When Sc2MgCu2 (P4/mbm, #127) is calculated with r²SCAN, the volumetric mass density is 4.40 g/cm3, the energy relative to competing phases is -6 meV atom⁻¹, the energy of cohesion is 3.74 eV/atom and the total density of states (TDOS) at EF is 1.01 per eV per atom. We ran r²SCAN on LuNiC (P42/mmc, #131) and found that its volumetric mass density is 9.61 g/cm3, its energy of cohesion is 6.02 eV/atom and its total density of states (TDOS) at EF is 0.36 per eV per atom. We ran r2SCAN+rVV10 on Mn2CuSb2 (P-6m2, #187) and found that its maximum local magnetic moment is 3.96 μB, its magnetization is 0.95 T, its abs(P(EF)) is 4 % and its E(lowest non-FM order) − E(FM) is 57 meV per magnetic atom. We ran r²SCAN on HfPdGa (Pnma) and found that its formation enthalpy is -0.70 eV/atom. We ran r²SCAN on cadmium metatantalate (Aea2, #41) and found that its cell volume per atom is 12.4 Å³/atom. We ran r²SCAN on TaCoAs (Pnma, #62) and found that its magnetic moment per atom is 0.26 μB per atom. We ran r²SCAN on NiOs2O6 (P-31c, #163) and found that its maximum local magnetic moment is 1.58 μB and its magnetization is 0.25 T. We ran r²SCAN on HgCo2O4 (Fd-3m, #227) and found that its magnetic moment per atom is 0.00 μB per atom. When NaCaAu2Si2 (P-6m2, #187) (spin polarisation off) is calculated with r²SCAN, the cell volume per atom is 19.3 Å³/atom. When ThMnNiSi2 (P42/mmc, #131) is calculated with r²SCAN, the volumetric mass density is 8.02 g/cm3, the energy relative to competing phases is 40 meV atom⁻¹, the energy of cohesion is 5.34 eV/atom and the total density of states (TDOS) at EF is 0.52 per eV per atom. We ran r²SCAN on RaCu2S2 (I4/mmm, #139) and found that its cell volume per atom is 19.9 Å³/atom. We ran PBEsol+DMFT at 600 K on La2MnGaO6 (C2/m, #12) (double counting: following, kelvin: 600) and found that its magnetic-ion share of the DOS at whichever edge of that gap has the smaller share is 62 %. When Sr2Cu8Ga9 (R-3m, #166) is calculated with r²SCAN, the formation enthalpy is -0.18 eV/atom. We ran r²SCAN on CsRb3Te2 (P21/m, #11) and found that its cell volume per atom is 48.1 Å³/atom. We ran HSE on KLiSb2O6 (P-31m, #162) and found that its magnetic moment per atom is 0.00 μB per atom. We ran GGA-PBE on potassium nonachlorodimolybdate(III) (R3, #146) and found that its volumetric mass density is 2.65 g/cm3, its energy relative to competing phases is 13 meV atom⁻¹ and its energy of cohesion is 3.43 eV/atom.